According to r²SCAN, Cr3Mn3Ni16Si7 (R3m) has an average net Bader charge per Cr atom of 0.83 e, an average net Bader charge per Mn atom of 0.81 e, an average net Bader charge per Ni atom of -0.48 e and an average net Bader charge per Si atom of 0.40 e.